Calculated properties

## Si (Fd-3m, no. 227), undissociated screw dislocation with interstitial Pd at its core,, Burgers vector 1/2⟨110⟩, line along ⟨110⟩, core structure: glide set, reconstructed with a double period, one defect per 15.4 Å of line
dielectric-dependent r2SCAN hybrid on r2SCAN geometries results
remark: the same calculation in r2SCAN missed its lab check
E_b to the dislocation (q = 0, E_b > 0 attractive): 1.16 eV